Computed values

| Crystal | Space group | Case | Functional | Result |
|---|---|---|---|---|
| cubic Mo | Im-3m | (110) slab, t_film = 15.4 Å | DFT (PBEsol) | density of states within about 0.2 eV of the Fermi level 0.766 states/eV per atom |
| monoclinic MoTiS4 | Cm | 2D slab, thickness 1 layer | r2SCAN+rVV10 | density of states within about 0.2 eV of the Fermi level 0.496 states/eV per atom |
| PdPt | - | (101) slab, parent-cubic {111} orientation, with a thickness of about 14 Å | DFT (PBEsol) | density of states within about 0.2 eV of the Fermi level 1.911 states/eV per atom |
| orthorhombic ordered W0.5Mo0.5Si2 | Cmmm | (010) slab, t_film = 7.8 Å | r2SCAN+rVV10 | density of states within about 0.2 eV of the Fermi level 0.360 states/eV per atom |
| cubic AlMoTi2 | Fm-3m | (110) slab, t_film = 6.7 Å | DFT (PBEsol) | density of states within about 0.2 eV of the Fermi level 1.122 states/eV per atom |
| tetragonal WGeSi | I4mm | - | DFT-LDA | density of states within about 0.2 eV of the Fermi level 0.150 states/eV per atom; mean Fermi velocity 5.009 10⁵ m/s |
| tetragonal Mo3Nb2 | I4/mmm | - | DFT (PBEsol) | density of states within about 0.2 eV of the Fermi level 0.531 states/eV per atom |
| CaSi | - | (001) film, about 8 Å thick, with Ba for the outermost Ca | WC | density of states within about 0.2 eV of the Fermi level 0.525 states/eV per atom |